Calculated properties

With HSE06 (partly with r²SCAN force constants) + T-matrix and Boltzmann transport, we obtain for potassium substituting for silicon (K_Si) in 3C-carborundum (F-43m) (defect charge +1, spin moment 2 μB, concentration 1·10²⁰ cm⁻³, neglecting scattering by free electrons and holes) (remark: the same calculation in r2SCAN missed its lab check on dopants that give free carriers; the defect's scattering is probably a little low; leaves out scattering by the defect's spin or reorientation; may not be converged in the phonon mesh) a lattice thermal conductivity at 200 K of 281 W/(m K), a lattice thermal conductivity at 400 K of 169 W/(m K) and a lattice thermal conductivity at 600 K of 124 W/(m K).